Computed values

Task: estimate the DD-RSH-CAM result for a tantalum interstitial defect in cristobalite-like germanium(IV) selenide (I-42d, No. 122).
Answer: shortest Ta–Se bond length, q = -4 2.48 Å and shortest Ta–Se bond length, q = -5 2.31 Å